According to WC, SnCdNaKS4 (space group I-4) (remark: doubtful: it includes the strain energy of another functional's geometry) has an alloy formation enthalpy from the I-4 parent compounds K2CdSnS4 and Na2CdSnS4 of -14.37 meV atom⁻¹.